Simulation summary

## LaMnGa (space group P4/nmm)
TM results
remark: not the ground state; doubtful
E_f: -0.31 eV per atom

## In6NP2As3 (space group P3m1)
rev-vdW-DF2 results
remark: doubtful: it includes the strain energy of another functional's geometry
E_f: -0.05 eV per atom

## cubic trivanadium silicide
HSE results
E_f: -0.56 eV per atom
expt.: formation enthalpy -0.39 eV/atom (298 K)

## Ba2SiGe (space group Amm2)
MS2 results
E_f: -0.52 eV per atom